| Compound | Space group | Case | Functional | Result |
|---|---|---|---|---|
| SnGa3La4 | Pmm2 | - | DFT-PBEsol | density of states within about 0.2 eV of the Fermi energy 1.008 states/eV per atom |
| orthorhombic NiGe | - | - | SOGGA11 | density of states within about 0.2 eV of the Fermi energy 0.326 states/eV per atom |
| OsTa3 | Pm-3n | -1.5% uniaxial strain along [110] | DFT-r2SCAN | density of states within about 0.2 eV of the Fermi energy 0.555 states/eV per atom; E_strain 3.352 meV atom⁻¹; axial stress under uniaxial loading (tensile positive) -4.156 GPa |
| Co2Pt5Ni3 | C2/m | - | DFT-r2SCAN | density of states within about 0.2 eV of the Fermi energy 0.856 states/eV per atom; spin polarization near the Fermi level -62.17 %; largest atomic spin magnetic moment 2.164 Bohr magnetons |